- MgCd3Zn2Te6 [P3m1], -1% biaxial strain in the (0001) plane: PBEsol total energy per atom referenced to zero strain 1.648 meV atom⁻¹, avg. in-plane stress (+ = tension) -0.759 GPa